According to r²SCAN, the (11-20) surface of CdZnS2 (R3m) (5.9 Å film) has a surface energy σ of 0.48 J m⁻². At the SCAN level, a film, in (001) orientation, of O2Si (≈9 Å thick, O → Se substitution at the outermost O sites) shows an E_vac − E_CBM of 3.97 eV.